Simulation summary

Within TASK, YPt₂Si₂ (yttrium platinum silicide) (space group I4/mmm, tetragonal) (remark: not checked against measurements; the lattice has imaginary phonons at 295 K in one or more functionals) is found to have a ballistic-limit conductance per cross-sectional area, current crossing the (001) plane of 0.729 ×10¹⁵ S/m², a ballistic-limit conductance per cross-sectional area, current crossing the (100) plane of 0.616 ×10¹⁵ S/m², a ballistic-limit conductance per cross-sectional area, current crossing the (110) plane of 0.596 ×10¹⁵ S/m², a ballistic-limit conductance per cross-sectional area, current crossing the (101) plane of 0.649 ×10¹⁵ S/m², a ballistic-limit conductance per cross-sectional area, current crossing the (111) plane of 0.618 ×10¹⁵ S/m² and a ⟨G/A⟩ in the ballistic limit, averaged over all plane normals of 0.666 ×10¹⁵ S/m².
LiIr₃ intermetallic (space group Imm2, orthorhombic) was studied in r2SCAN (remark: not checked against measurements), where its ballistic-limit conductance per cross-sectional area, current crossing the (001) plane equals 0.833 ×10¹⁵ S/m², its ballistic-limit conductance per cross-sectional area, current crossing the (100) plane equals 1.17 ×10¹⁵ S/m², its ballistic-limit conductance per cross-sectional area, current crossing the (010) plane equals 0.709 ×10¹⁵ S/m², its ballistic-limit conductance per cross-sectional area, current crossing the (110) plane equals 1.16 ×10¹⁵ S/m², its ballistic-limit conductance per cross-sectional area, current crossing the (101) plane equals 1.10 ×10¹⁵ S/m² and its ballistic-limit conductance per cross-sectional area, current crossing the (011) plane equals 0.839 ×10¹⁵ S/m².
Pt₃Ge₂ (platinum germanide) (space group Cmcm, orthorhombic) was studied in r2SCAN (remark: not checked against measurements; the lattice has imaginary phonons at 295 K in one or more functionals), where its ballistic-limit conductance per cross-sectional area, current crossing the (111) plane equals 0.679 ×10¹⁵ S/m² and its ⟨G/A⟩ in the ballistic limit, averaged over all plane normals equals 0.576 ×10¹⁵ S/m².
Within TASK, CaAu₂ intermetallic (space group Imma, orthorhombic) (remark: not checked against measurements) is found to have a ballistic-limit conductance per cross-sectional area, current crossing the (001) plane of 0.484 ×10¹⁵ S/m², a ballistic-limit conductance per cross-sectional area, current crossing the (100) plane of 0.494 ×10¹⁵ S/m², a ballistic-limit conductance per cross-sectional area, current crossing the (010) plane of 0.355 ×10¹⁵ S/m², a ballistic-limit conductance per cross-sectional area, current crossing the (110) plane of 0.486 ×10¹⁵ S/m², a ballistic-limit conductance per cross-sectional area, current crossing the (101) plane of 0.500 ×10¹⁵ S/m² and a ballistic-limit conductance per cross-sectional area, current crossing the (011) plane of 0.424 ×10¹⁵ S/m².
Within LAK, Ta3B4 (space group Immm) (remark: not checked against measurements) is found to have a ballistic-limit conductance per cross-sectional area, current crossing the (111) plane of 0.714 ×10¹⁵ S/m² and a ⟨G/A⟩ in the ballistic limit, averaged over all plane normals of 0.698 ×10¹⁵ S/m².
Ca₂Pt₂Cd intermetallic (space group Immm, orthorhombic) was studied in LAK (remark: not checked against measurements), where its ballistic-limit conductance per cross-sectional area, current crossing the (111) plane equals 0.552 ×10¹⁵ S/m² and its ⟨G/A⟩ in the ballistic limit, averaged over all plane normals equals 0.510 ×10¹⁵ S/m².
La₅Cu₄As₄O₄Cl₂ (space group I4/mmm, tetragonal) (geometry optimized at the r²SCAN level) was studied in HSE06, where its ballistic-limit conductance per cross-sectional area, current crossing the (001) plane equals 0.000291 ×10¹⁵ S/m², its ballistic-limit conductance per cross-sectional area, current crossing the (100) plane equals 0.156 ×10¹⁵ S/m², its ballistic-limit conductance per cross-sectional area, current crossing the (110) plane equals 0.137 ×10¹⁵ S/m², its ballistic-limit conductance per cross-sectional area, current crossing the (101) plane equals 0.155 ×10¹⁵ S/m² and its ballistic-limit conductance per cross-sectional area, current crossing the (111) plane equals 0.136 ×10¹⁵ S/m².